Ba7Ti(BO3)6 in R-3; r2SCAN; hole mass (in the ab plane) 8.6 m_e; hole mass (along c) 5.4 m_e
BaCu(CO3)F2 in P63/m; r2SCAN; hole mass (in the ab plane) 1.8 m_e
C4N4Te in P212121; r2SCAN+rVV10; hole mass (along b) 2.1 m_e; hole mass (along a) 2.9 m_e; hole mass (along c) 5.3 m_e
In2GaCl3 in P-1, triclinic; r2SCAN+rVV10; hole mass (at 5° from [1−1−1]) 0.22 m_e; hole mass (at 20° from the normal to the bc plane) 0.41 m_e; hole mass (along [01−1]) 1.7 m_e